First-principles data

AMSET without the carriers' screening of phonons (r2SCAN's bands fitted to HSE06's, with spin-orbit coupling) run on chalcopyrite P2SnZn finished: Seebeck coefficient with 10¹⁹ electrons per cm³ at 900 K by AMSET = -489 μV/K, rate at which polar phonons scatter electrons in the pure crystal at 900 K = 49.9 per ps, share of polar phonons in the pure crystal's scattering of electrons at 900 K = 80 %, conductivity with 10¹⁹ electrons per cm³ at 900 K by AMSET = 86 S/cm
AMSET without the carriers' screening of phonons (r2SCAN's bands fitted to HSE06's, with spin-orbit coupling) run on LaN3V [P2_1/c], temperature: 900, bands: hse06, carriers: electrons, doping: 19 finished: Seebeck coefficient with 10¹⁹ electrons per cm³ at 900 K by AMSET = -518 μV/K, peak power factor with electrons at 900 K by AMSET = 1.2 μW/(cm K²), peak power factor with electrons at 900 K by AMSET along the best axis = 1.9 μW/(cm K²), ratio of the best axis's peak power factor with electrons at 900 K by AMSET to the worst axis's at that doping = 2.5, peak figure of merit with electrons at 900 K for an assumed lattice = 0.11
AMSET without the carriers' screening of phonons (r2SCAN's bands fitted to HSE06's, with spin-orbit coupling) run on ZnAl2GeN4 [Pmn21], temperature: 900, bands: hse06, carriers: electrons, doping: 19 finished: Seebeck coefficient with 10¹⁹ electrons per cm³ at 900 K by AMSET = -249 μV/K, peak power factor with electrons at 900 K by AMSET = 4.3 μW/(cm K²), peak power factor with electrons at 900 K by AMSET along the best axis = 4.4 μW/(cm K²), ratio of the best axis's peak power factor with electrons at 900 K by AMSET to the worst axis's at that doping = 1.1, peak figure of merit with electrons at 900 K for an assumed lattice = 0.30
AMSET without the carriers' screening of phonons (r2SCAN's bands fitted to HSE06's, with spin-orbit coupling) run on ScVO2(SO3)2 [P21/c] finished: Seebeck coefficient with 10¹⁹ electrons per cm³ at 900 K by AMSET = -585 μV/K